Computed values

Within DFT-PBE, monoclinic Ta2NbN3 in Cm (+1% (001) biaxial strain) is found to have an E(ε) − E(0) of 4.718 meV atom⁻¹ and a mean biaxial stress (tension positive) of 6.685 GPa.
2H-GaSb (uniaxial [11-20] strain of +2.4%) was studied in DFT-PBEsol, where its lowest zone-center optical phonon frequency (negative if imaginary) equals 36.22 cm^-1.